Calculated properties

r2SCAN+rVV10 with HSE06 band edges gives cubic Xe(111) covered by hexagonal AuSn(0001) (remark: this method failed a lab check: a barrier's change between two metals on one substrate) an electron barrier of 3.24 eV and a hole barrier of 3.73 eV.

r2SCAN+rVV10 with HSE06 band edges predicts that orthorhombic MgB7(010) covered by fcc Pd(110), lattice match 3 (remark: this method failed a lab check: a barrier's change between two metals on one substrate) has an electron barrier of 1.27 eV and a hole barrier of 0.882 eV.

r2SCAN+rVV10 with HSE06 band edges predicts that cubic MgSe(100) covered by tetragonal Mo2B(001) (remark: this method failed a lab check: a barrier's change between two metals on one substrate) has an electron barrier of -0.580 eV and a hole barrier of 3.12 eV.

r2SCAN+rVV10 with HSE06 band edges gives C2/m Ni3Sn4(100) on I-42d AgAlS2(110) (remark: this method failed a lab check: a barrier's change between two metals on one substrate) an electron barrier of 1.31 eV and a hole barrier of 1.88 eV.

r2SCAN+rVV10 with HSE06 band edges predicts that Fm-3m Au(111) on Fm-3m LiI(100) (remark: this method failed a lab check: a barrier's change between two metals on one substrate) has an electron barrier of 3.24 eV and a hole barrier of 1.72 eV.

r2SCAN+rVV10 with HSE06 band edges gives orthorhombic Zn2SnO4(100) [spinel (110)] covered by hexagonal MgB2(10-11) (remark: this method failed a lab check: a barrier's change between two metals on one substrate) an electron barrier of -0.112 eV and a hole barrier of 2.93 eV.

r2SCAN+rVV10 with HSE06 band edges gives Cu3Au(111) on YAlO3(100) (orthorhombic perovskite structure) an electron barrier of 3.63 eV.

r2SCAN+rVV10 with HSE06 band edges gives trigonal SrMg2As2(0001) covered by fcc Al(111), lattice match 2 (remark: this method failed a lab check: a barrier's change between two metals on one substrate) an electron barrier of 1.20 eV and a hole barrier of 0.660 eV.

r2SCAN+rVV10 with HSE06 band edges predicts that chalcopyrite ZnSnSb2(100) covered by cubic YSb(100) (remark: this method failed a lab check: a barrier's change between two metals on one substrate) has an electron barrier of 0.509 eV and a hole barrier of -0.147 eV.

r2SCAN+rVV10 with HSE06 band edges gives Cmc21 MoP2(021) on F-43m CdTe(110) (remark: this method failed a lab check: a barrier's change between two metals on one substrate) an electron barrier of 0.310 eV and a hole barrier of 0.981 eV.

r2SCAN+rVV10 with HSE06 band edges predicts that TiO2(101) (I41/amd) covered by cubic VH2(111) (remark: this method failed a lab check: a barrier's change between two metals on one substrate) has an electron barrier of 0.237 eV and a hole barrier of 3.36 eV.

r2SCAN+rVV10 with HSE06 band edges predicts that α-SrTa2O6(101) covered by bcc Li(110) (remark: this method failed a lab check: a barrier's change between two metals on one substrate) has an electron barrier of 0.151 eV and a hole barrier of 4.65 eV.

r2SCAN+rVV10 with HSE06 band edges predicts that P-31m Ta2N(10-10) on Fm-3m BaS(100) (remark: this method failed a lab check: a barrier's change between two metals on one substrate) has an electron barrier of 0.106 eV and a hole barrier of 2.96 eV.

r2SCAN with HSE06 band edges predicts that In2AsP(110) covered by Pt (remark: this method failed a lab check: a barrier's change between two contacts on one III–V crystal; this method failed a lab check: a barrier's change between two nitrides or other such compounds on Si or Ge) has an electron barrier of 0.0242 eV and a hole barrier of 0.727 eV.

r2SCAN+rVV10 with HSE06 band edges predicts that orthorhombic Na2PtO2(010) covered by cubic ScSb(100) (remark: this method failed a lab check: a barrier's change between two metals on one substrate) has an electron barrier of 1.36 eV and a hole barrier of 1.82 eV.

r2SCAN+rVV10 with HSE06 band edges predicts that P4/mmm TiAlN2(110) [rock salt (100)] on R-3m B6O(10-11) (remark: this method failed a lab check: a barrier's change between two metals on one substrate) has an electron barrier of 1.86 eV and a hole barrier of 0.942 eV.